First-principles data

(0001)-oriented beta-Si3N4 with surface concentrations of 6.0 NH2/nm2 and 6.0 NH/nm2, reaction Al-N-H* + SiH2Cl2 → Al-N-SiH2Cl* + HCl (next cycle's ligand exchange; following N-H* + AlMe3 → N-AlMe2* + CH4 and then N-AlMe2* + NH3 → N-AlMe(NH2)* + CH4 and then N-AlMe(NH2)* + NH3 → N-Al(NH2)2* + CH4; the grafted Al is bonded to one N and two NH2 of the surface), A_cell = 1.50 nm² by r²SCAN+rVV10 (remark: so low a frequency is only rough) => lower limit for the imaginary reaction-coordinate frequency of the activated complex 19 cm^-1